{"compound": "beta-palladium dichloride", "method": "r²SCAN+rVV10", "nearest-neighbour bond length d(Pd–Cl) [Å]": 2.32}
{"compound": "SrMnNiAs₂", "space_group": "I4̄m2, no. 119", "method": "r2SCAN", "E_f [eV atom⁻¹]": -0.77}
{"compound": "Y₄SiTe₂Se", "space_group": "P2/m, no. 10", "method": "r²SCAN+rVV10", "mean Bader charge on yttrium atoms [e]": 1.69, "mean Bader charge on silicon atoms [e]": -2.27, "mean Bader charge on tellurium atoms [e]": -1.45, "mean Bader charge on selenium atoms [e]": -1.62}
{"compound": "Ca₃Y₃Sn₄", "space_group": "Amm2, no. 38", "method": "r2SCAN", "plasma frequency ωp [eV]": 1.52, "Fermi velocity vF (rms) [×10⁵ m/s]": 2.28, "ρ·λ [×10⁻¹⁶ Ω m²]": 51.0, "smallest principal plasma frequency [eV]": 1.35, "maximum Drude plasma frequency [eV]": 1.68, "resistivity–mean free path product along the best axis [×10⁻¹⁶ Ω m²]": 42.0}
{"compound": "VAl13", "space_group": "C2/m", "method": "r2SCAN", "E_f [eV atom⁻¹]": -0.03}
{"compound": "Ba3In8Bi3", "space_group": "Immm", "method": "r²SCAN+rVV10", "unscreened Drude plasma frequency ħω_p [eV]": 3.49, "smallest principal value of unscreened ħω_p [eV]": 2.28, "lowest plasmon energy ħω_pl [eV]": 10.61, "Q_LSP (−ε′/ε″) at 633 nm": 0.39, "total solar absorptance of an opaque surface [%]": 35, "visible light transmission (VLT) through a 10 nm film [%]": 22}
{"compound": "C₆H₅AlO₆P₂", "space_group": "P2₁/c, no. 14", "method": "r²SCAN + spin-orbit coupling", "valence-band spin splitting Δv [meV]": 0.00, "valence-band linear Rashba/Dresselhaus spin-splitting coefficient [eV Å]": 0.00, "conduction band spin-splitting energy [meV]": 0.00, "coefficient α of the linear-in-k spin splitting in the conduction band [eV Å]": 0.00}
{"compound": "C₁₈H₁₂N₄", "space_group": "P1̄, no. 2", "method": "r²SCAN+rVV10", "energy spacing of the two uppermost valence bands [eV]": 0.93}
{"compound": "Tl2Pd3PtS6", "space_group": "P-3m1", "method": "r²SCAN shifted to the HSE06 gap", "static index of refraction (electronic only)": 3.37, "optical permittivity ε_opt": 11.4, "589 nm refractive index": 4.68, "long-wavelength refractive-index anisotropy": 0.221, "Δn at 589 nm": 0.204, "lowest photon energy with direct absorption coefficient α_dir ≥ 1 μm⁻¹ [eV]": 1.92}
{"compound": "KNaZnCl₄", "space_group": "P2₁/m, no. 11", "method": "HSE06", "computed band-gap energy [eV]": 5.96}
{"compound": "ordered Cs₀.₄K₀.₆H", "space_group": "C2/m, no. 12", "method": "r²SCAN + spin-orbit coupling", "valence-band spin splitting Δv [meV]": 0.00, "valence-band linear Rashba/Dresselhaus spin-splitting coefficient [eV Å]": 0.00, "conduction band spin-splitting energy [meV]": 0.00, "coefficient α of the linear-in-k spin splitting in the conduction band [eV Å]": 0.00}
{"compound": "NaTl₅Cl₆", "space_group": "C2/m, no. 12", "method": "HSE06", "computed band-gap energy [eV]": 3.32}
{"compound": "La2Co4InGe3", "space_group": "P-4m2", "method": "r2SCAN", "ρλ figure of merit along the worst transport axis [×10⁻¹⁶ Ω m²]": 28.5, "degree of spin polarization of the current [%]": 2}
{"compound": "Fe₅Pt", "space_group": "Cmmm, no. 65", "method": "r2SCAN", "density of states at the Fermi level with spin-orbit coupling [per eV per atom]": 0.38, "cohesive energy with SOC [eV atom⁻¹]": 4.85}
{"compound": "LiSi₂BO₆", "space_group": "P2₁, no. 4", "method": "r2SCAN", "electronic band gap at the r2SCAN level without SOC [eV]": 6.40}
{"compound": "KRhUS3", "space_group": "Cmcm", "method": "r2SCAN", "saturation magnetisation μ_0M_s [T]": 0.085, "electron spin polarisation at εF [%]": 56}